Simulation summary

PBE+D3(BJ) predicts that InGaAl₂N₄ in Cm (biaxially strained by -0.8% in the (001) plane) has a theoretical energy band gap of 1.87 eV.
DFT-PBE predicts that In3Al2As2Sb3 in Imm2 (-2% uniaxial strain along [001]) (remark: doubtful: the gap is so narrow that the bands may be crossed or inverted) has a theoretical energy band gap of 0.02 eV.